Simulation summary

According to DFT (r2SCAN), Pd5IrTe4 (C2) has a formation energy of -0.32 eV per atom.

According to DFT (r2SCAN), Hf5Ta3N12 (R-3) has a formation energy of -1.58 eV per atom.

According to DFT (r2SCAN), MgRu4Os2Al2Si7 (P-1) has a formation energy of -0.61 eV per atom.

According to DFT (r2SCAN), Ba6Ge2O (P21/c) has a formation energy of -1.00 eV per atom.

According to r2SCAN+rVV10, K5AuSe2 (I4/mcm) has a formation energy of -1.02 eV per atom.

According to r2SCAN+rVV10, Sc2TeSe2 (R-3m) has a formation energy of -1.72 eV per atom.

At the DFT (r2SCAN) level, scheelite-type NaReO4 shows a formation energy of -1.98 eV per atom. In experiments on it, the formation enthalpy is -1057.1 kJ/mol, or -1.826 eV/atom (298 K).

According to hybrid DFT (HSE06), K3DySc2O6 (P63/mcm) has a formation energy of -2.84 eV per atom.

According to DFT (r2SCAN), anatase-type ZrO2 (I41/amd) has a formation energy of -3.69 eV per atom. When ZrO2 (baddeleyite, P21/c) is measured, the formation enthalpy is -1100.6 kJ/mol.

At the r2SCAN+U level, CuTa16Mo7O48 (C2/m) shows a formation energy of -2.72 eV per atom.

According to r2SCAN+rVV10, Ta7Se2S (C2/m) has a formation energy of -0.49 eV per atom.

At the r2SCAN+U level, phenakite-type Li2MoO4 shows a formation energy of -2.24 eV per atom. Measurements on Li2MoO4 (R-3) find a formation enthalpy of -363.36 kcal/mol (298 K).

At the r2SCAN+rVV10 level, NaLiSnTe2 (Pnma) shows a formation energy of -0.77 eV per atom.

According to r2SCAN+rVV10, RbLuO2 (P63/mmc) has a formation energy of -3.01 eV per atom.

At the DFT (r2SCAN) level, Ni2CuGe3 (Cmmm) shows a formation energy of -0.04 eV per atom.

At the DFT (r2SCAN) level, Pt7Al (P4/mbm) shows a formation energy of -0.37 eV per atom.

According to r2SCAN+rVV10, Pb3SnTe4 (Pmm2) has a formation energy of -0.43 eV per atom.

At the DFT (r2SCAN) level, Mo2Ga3 (P4/mbm) shows a formation energy of 0.12 eV per atom.

At the DFT (r2SCAN) level, KCuP2S6 (I4/mcm) (spin polarisation off) shows a formation energy of -0.47 eV per atom.

According to DFT (r2SCAN), In16N15 (I-43m) (spin polarisation off) has a formation energy of -0.03 eV per atom.

At the r2SCAN+rVV10 level, Al2SbAs (Pmm2) shows a formation energy of -0.39 eV per atom.

At the DFT (r2SCAN) level, Sr2CaIrO6 (P21/c) shows a formation energy of -2.37 eV per atom.

According to DFT (r2SCAN), Tl2Fe2O7 (Fd-3m) has a formation energy of -1.12 eV per atom.

At the DFT (r2SCAN) level, NaHfAu2 (P4/nmm) shows a formation energy of -0.33 eV per atom.